Ge<sub>3</sub>ZrSn<sub>2</sub>O<sub>9</sub> [No. 164] by SevenNet-0 (machine-learned potential) -> lowest zone-centre optic mode frequency (negative when imaginary) -318.5 cm-1
PtTiSi [No. 62], +2% biaxial strain parallel to (010) by PBEsol -> lowest zone-centre optic mode frequency (negative when imaginary) 76.77 cm-1
ordered Si<sub>0.5</sub>Sn<sub>0.5</sub> [No. 186], +1% (0001) biaxial strain, out-of-plane dimension fixed by CHGNet 0.3.0 (machine-learned potential) -> lowest zone-centre optic mode frequency (negative when imaginary) 10.14 cm-1
delta-WN [No. 187] by rev-vdW-DF2 -> lowest zone-centre optic mode frequency (negative when imaginary) 469.2 cm-1
GaIn<sub>2</sub>As<sub>3</sub> [No. 119], -2.4% biaxial strain parallel to (001) by PBE -> lowest zone-centre optic mode frequency (negative when imaginary) 47.43 cm-1
Cd<sub>6</sub>STe<sub>5</sub> [No. 8] by PET-OMat-S (machine-learned potential) -> lowest zone-centre optic mode frequency (negative when imaginary) 28.85 cm-1
TiAl3N4 [P-43m] by PET-MAD-S 1.6 (machine-learned potential) -> lowest zone-centre optic mode frequency (negative when imaginary) 308.7 cm-1
hexagonal CdTe, +3% biaxial strain parallel to (0001) by PET-OMat-S (machine-learned potential) -> lowest zone-centre optic mode frequency (negative when imaginary) 28.89 cm-1
ordered KTa<sub>0.5</sub>Nb<sub>0.5</sub>O<sub>3</sub> [No. 123], uniaxially strained by +4.5% along [100] by PET-OMat-S (machine-learned potential) -> lowest zone-centre optic mode frequency (negative when imaginary) -356.1 cm-1
Cu<sub>3</sub>InO<sub>2</sub> [No. 166], +1.2% biaxial strain parallel to (0001) by PW91 -> lowest zone-centre optic mode frequency (negative when imaginary) 68.43 cm-1
hcp Cu, under 3 GPa by PBEsol -> lowest zone-centre optic mode frequency (negative when imaginary) 115.1 cm-1
ordered AlP<sub>0.5</sub>As<sub>0.5</sub> [No. 8] by GFN1-xTB (tight binding) -> lowest zone-centre optic mode frequency (negative when imaginary) 56.78 cm-1
ordered Si<sub>0.25</sub>Ge<sub>0.75</sub> [No. 115], +2.4% biaxial strain parallel to (001) by GFN1-xTB (tight binding) -> lowest zone-centre optic mode frequency (negative when imaginary) 72.56 cm-1
HfGeO<sub>4</sub> [No. 115] by SevenNet-l3i5 (machine-learned potential) -> lowest zone-centre optic mode frequency (negative when imaginary) -79.70 cm-1
GaS, 2D slab, biaxially strained in plane by -1.2% by PET-OMat-S (machine-learned potential) -> lowest zone-centre optic mode frequency (negative when imaginary) 63.86 cm-1
AlBN<sub>2</sub> [No. 187], under 2 GPa by MACE-MPA-0+D3(BJ) (machine-learned potential) -> lowest zone-centre optic mode frequency (negative when imaginary) -291.8 cm-1
KSb<sub>2</sub>NbO<sub>6</sub> [No. 99] by PBE+D3(BJ) -> lowest zone-centre optic mode frequency (negative when imaginary) -134.6 cm-1
ThCu2 [P6/mmm] by r2SCAN -> lowest zone-centre optic mode frequency (negative when imaginary) 119.3 cm-1
ordered W<sub>0.75</sub>Mo<sub>0.25</sub>O<sub>3</sub> [No. 25], +1.6% biaxial strain parallel to (001) by PET-MAD-S 1.6 (machine-learned potential) -> lowest zone-centre optic mode frequency (negative when imaginary) -237.1 cm-1
SnPbCl<sub>6</sub> [No. 146] by PBE+D3(BJ) -> lowest zone-centre optic mode frequency (negative when imaginary) 37.90 cm-1, average high-frequency dielectric constant 3.590, n<sub>∞</sub> (orientational average) 1.895
NiSi [No. 59], uniaxially strained by +1.2% along [010] by PBEsol -> lowest zone-centre optic mode frequency (negative when imaginary) 177.3 cm-1
Al2NP [P3m1] by RPBE -> lowest zone-centre optic mode frequency (negative when imaginary) 146.0 cm-1
SnSi<sub>5</sub> [No. 156], -0.5% biaxial strain parallel to (0001) by GFN1-xTB (tight binding) -> lowest zone-centre optic mode frequency (negative when imaginary) 51.27 cm-1
ordered Ga<sub>0.25</sub>Al<sub>0.75</sub>N [No. 115] by BLYP -> lowest zone-centre optic mode frequency (negative when imaginary) 183.0 cm-1